With HSE, we obtain for gamma-germanium(IV) nitride (Fd3̄m) a calculated widest gap near the Fermi level of 3.237 eV and a calculated gap between filled and empty levels of 3.237 eV.
With GGA-PBE, we obtain for GaAl₅N₆ (P3m1) a calculated widest gap near the Fermi level of 2.953 eV and a calculated gap between filled and empty levels of 2.953 eV.
With GGA-PBE, we obtain for the neutral Te self-interstitial (Teᵢ) in Na₂Te (sodium telluride) (Fm3̄m) (24-site supercell) a calculated widest gap near the Fermi level of 1.246 eV and a calculated gap between filled and empty levels of 1.246 eV.
Calculations on Zn on the Cu site (Zn_Cu) in CuAg₃Cl₄ (P4̄3m) (sublattice concentration 1/4) with WC yield a calculated widest gap near the Fermi level of 0.275 eV and a calculated gap between filled and empty levels of 0.000 eV.
With HSE06@PBE, we obtain for the neutral C self-interstitial (Cᵢ) in CsNC (Amm2) (36-site supercell) a calculated widest gap near the Fermi level of 3.596 eV and a calculated gap between filled and empty levels of 3.596 eV.
With revPBE+D3(BJ), we obtain for Sb on the P site (Sb_P) (site 1 of 3) in As₄P₃Cl₃ (Pc) (sublattice concentration 1/12) a calculated widest gap near the Fermi level of 0.605 eV and a calculated gap between filled and empty levels of 0.605 eV.
Calculations on Ge₂Si₃ (Cm) with LDA (remark: doubtful: the k-points may have missed a band edge, or a crossing of bands) yield a calculated widest gap near the Fermi level of 0.522 eV and a calculated gap between filled and empty levels of 0.522 eV.
Calculations on a neutral Ga-on-Al antisite defect (Ga_Al) in In₂GaAlO₆ (R3) (40-site supercell) with PBE+D3 yield a calculated widest gap near the Fermi level of 1.942 eV and a calculated gap between filled and empty levels of 1.942 eV.